DFT results

Formula, Space group, System, Method, Result
Al9 Cu2 Pt4, P-1, "lithium-for-copper substitution, site fraction 1/4", HSE, DOS within ~0.4 eV of EF 0.192 states/eV per atom
Al4 Cu1 Ni1 Ru4, P4/m, -, MS-PBEl, atomic volume 13 Å3/atom
C1 Ni6 Zn2, Fm-3m, -, GGA-PBEsol, Voigt-Reuss-Hill Poisson ratio ν_VRH 0.319; isotropic aggregate VP 6.116 km/s; S-wave velocity of the polycrystalline material 3.155 km/s; θD from elastic constants 482.0 K
BaPdCuSi, R3m, "(11-20) surface, 4.2 Å film", PET-OMat-S (machine-learned potential), surface energy 0.7 J/m^2
Mn2Co3Si, Cmmm, -, PET-OMat-S (machine-learned potential), Voigt–Reuss–Hill shear modulus 97.28 GPa; isotropic Young's modulus in the Voigt–Reuss–Hill (VRH) scheme 250.6 GPa; Voigt-Reuss-Hill Poisson ratio ν_VRH 0.288; isotropic aggregate VP 6.526 km/s; S-wave velocity of the polycrystalline material 3.562 km/s; θD from elastic constants 526.1 K
Cd1 O3 Zn2, I-4m2, "(100) surface plane, 9.9 Å thick film", r²SCAN, E_vac − E_CBM 4.9 eV
Mn5 Nb4 Zr1, P4/mmm, "(101) surface plane, 9.0 Å thick film", r²SCAN, DOS within ~0.2 eV of EF 0.589 states/eV per atom; spin polarisation near the Fermi level -8.90 %; maximum local spin moment 3.874 μ_B
Pd7Au3, C2/m, -, EAM (force field), Voigt–Reuss–Hill shear modulus 40.27 GPa; isotropic Young's modulus in the Voigt–Reuss–Hill (VRH) scheme 112.5 GPa; Voigt-Reuss-Hill Poisson ratio ν_VRH 0.396; isotropic aggregate VP 4.031 km/s; S-wave velocity of the polycrystalline material 1.671 km/s; θD from elastic constants 226.4 K
O6 Si2 Zr1, C2/c, "(001) surface plane, 10.2 Å thick film", HSE, ⟨dNN⟩ 1.668 Å; extent of the slab's atomic coordinates along the surface normal 9.640 Å; shortest nearest-neighbor distance 1.600 Å
Ge1 Pt2 Si1 Ta2, Pmn21, -, GGA-PBEsol, formation energy per atom -0.6 eV per atom
C1 O3 Zr8, C2/m, "neutral zirconium vacancy (site 3 of 3), 36-atom supercell, elemental reference states", r²SCAN, energy of formation 3.7 eV
Bi2 S1 Sc2 Sr2, I4/mmm, "(100) surface plane, 4.9 Å thick film", r²SCAN, electron work function 2.5 eV
BaPb4Se5, Immm, "(010) surface, 12.4 Å film", r²SCAN, E_vac − E_CBM 2.9 eV
Ru2IrCo, P-6m2, -, GGA-PBEsol, S-wave velocity of the polycrystalline material 3.377 km/s; θD from elastic constants 478.4 K
Ta5NbMo6, Immm, "(001) surface, 13.5 Å film", HSE12s, DOS within ~0.2 eV of EF 0.706 states/eV per atom
Nb1 O6 Sc1 Sr2, C2/m, "neutral oxygen self-interstitial, 30-atom supercell, elemental reference states", GGA-PBEsol, energy of formation 0.9 eV